{"formula": "amorphous indium zinc oxide with an atomic In:Zn ratio of 1:2", "case": "O atom (bonded to 1 In and 3 Zn; 3.38 Å from the defect) at interstitial H (charge -1; as H on metal; nearest metals Zn at 1.8 Å, In at 2.0 Å, In at 2.1 Å, Zn at 2.9 Å and Zn at 2.9 Å)", "xc": "r2SCAN meta-GGA", "remark": "such values missed their lab check; a learned potential made the glass; usually not the lowest form at this charge; includes a lasting rearrangement of the glass", "oxygen-17 quadrupolar coupling C_Q [MHz]": -2.98, "ηQ": 0.64}
{"formula": "aqueous conversion of [Zn(NO3)3(H2O)3]⁻ (octahedral, singlet, ligand bound by 3 O) to [Zn(NO3)3(H2O)2]⁻ (octahedral, singlet, ligand bound by 4 O)", "case": "balanced by liquid water; ligand, in any protonation state: nitrate", "xc": "PBE0-D3(BJ)/SMD//B3LYP-D4 with no outer waters", "remark": "not checked against measurements", "Gibbs energy change under standard-state conditions at 25 °C [kJ/mol]": -2.0}
{"formula": "amorphous gallium zinc oxide with an atomic Ga:Zn ratio of 2:1", "case": "O atom (bonded to 2 Ga and 1 Zn at 1.83 to 1.96 Å) (the lower in coupling of 2 such), quenched sample no. 8, free of defects", "xc": "HSE06 on r2SCAN geometries", "remark": "such values missed their lab check; a learned potential made the glass", "oxygen-17 quadrupolar coupling C_Q [MHz]": -4.94}
{"formula": "monoclinic hafnium oxide", "case": "complex formed by Si substituting for Hf and W substituting for Hf (Si_Hf–W_Hf), charge 0, spin 1, about C1 symmetry, nucleus: O with 1 W at 2.03 Å and 2 Hf at 2.05 to 2.14 Å, 2.03 Å from the atom with the most spin", "xc": "DD-PBE0 on HSE06 geometries", "isotropic part of the ¹⁷O hyperfine tensor [MHz]": -1.98, "anisotropic part b of the ¹⁷O hyperfine interaction (A∥ = a_iso + 2b) [MHz]": -2.54, "¹⁷O quadrupolar coupling constant CQ [MHz]": 2.18, "spin-up minus spin-down electron count in the atom's Voronoi cell [electrons]": 0.044}
{"formula": "am-SiO₂ with a surface OH concentration of 4.1 per nm²", "case": "surface O atom (bonded to Si, and to Ti of the adsorbate; 0.5 Å below the adsorbate-free surface's top heavy atom; one of 2 alike) beside the adsorbed product of the step O-H* + O-TiI3* → (O)2TiI2* + HI (earlier: TiI4 binds at O-H and loses I as HI), coverage = 0.69/nm2", "xc": "PBEsol ΔSCF on r2SCAN+rVV10 geometries", "remark": "its lab check passed, but had no case like this; one small patch, and a learned potential made the glass; the surface is metastable, as it has a lower form; the product may have lower forms", "EB(O 1s) (adsorbate-free surface E_vac = 0, calibrated to one experimental line) [eV]": 537.32, "O 1s BE shift from the substrate signal [eV]": -0.85}
{"formula": "bare Ta(110)", "case": "ordered monolayer of the phosphonic acid C4H11O3P (R-PO(OH)2 → RPO3* + H2, R = butyl), 5.21 molecules per nm², 2 per cell", "xc": "rev-vdW-DF2", "remark": "not checked against measurements", "SAM formation energy per molecule vs the unfunctionalized surface and gas-phase precursor (negative if exothermic) [eV]": -3.76, "ΔE_rxn per unit area (vs uncoated surface + gas, negative if exothermic) [eV/nm²]": -19.6, "substrate work function before coating [eV]": 5.02}
{"formula": "O dangling bond (backed by three Hf) with Cl in place of the O near the interface of amorphous HfO2 on monolayer MoS2", "case": "a-HfO₂ side of interface 2, d = 1.5 Å", "xc": "HSE06+D3(BJ)", "remark": "one site in one model; shallow levels aren't counted", "charge state stable throughout the bandgap of single-layer MoS₂ [e]": 0.00}
{"formula": "amorphous Al2O3 between TaN(001) electrodes", "case": "O atom (bonded to 4 Al at 1.87 to 2.10 Å; 5.4 Å into the amorphous Al2O3 from the electrode's outer plane) in a stack", "xc": "r2SCAN meta-GGA", "remark": "one small model of the interface; the stack has a lower, rebuilt form", "ground-state net Bader charge on the oxygen atom [e]": -1.73, "core-hole-induced increase in on-site electron occupation for bands within about 1 eV of EF": 0.00}